{"formula": "tetragonal P42/nmc ZrO2 with Ti substituting 6.25% of the cations", "case": "coherent with the (111) plane of the polar phase at +2% biaxial strain, in its own most stable orientation, one SQS supercell (Zr30Ti2O64)", "xc": "DFT (LDA)", "remark": "the same calculation in r2SCAN+rVV10 missed its lab check", "ΔE relative to the polar Pca2_1 film [meV per formula unit]": -1.1}
{"formula": "Sc-substituted Pbca Hf0.5Zr0.5O2 (antipolar orthorhombic), Sc/(all cations) = 6.25%, compensating O vacancy site fraction = 1.56%", "case": "coherent with the (111) plane of the polar phase at -3% biaxial strain, in its own most stable orientation, one SQS supercell (Hf15Zr15Sc2O63)", "xc": "DFT (LDA)", "remark": "not checked against measurements", "ΔE relative to the polar Pca2_1 film [meV per formula unit]": -18.1}
{"formula": "Ce-doped polar orthorhombic ZrO2 (Pca2₁) with Ce on 6.25% of cation sites", "case": "coherent with the (001) plane of the polar phase at +1% biaxial strain, in its own most stable orientation, one SQS supercell (Zr30Ce2O64)", "xc": "r2SCAN+rVV10", "remark": "not checked against measurements", "ΔE relative to the polar Pca2_1 film [meV per formula unit]": -4.3}
{"formula": "m-phase Hf0.5Zr0.5O2 (P21/c) with a titanium content of 6.25% of all cations", "case": "coherent with the (111) plane of the polar phase at -1% biaxial strain, in its own most stable orientation, one SQS supercell (Hf15Zr15Ti2O64)", "xc": "HSE06 on r2SCAN+rVV10 geometries", "remark": "not checked against measurements; the monoclinic phase is strongly distorted", "ΔE relative to the polar Pca2_1 film [meV per formula unit]": -20.4}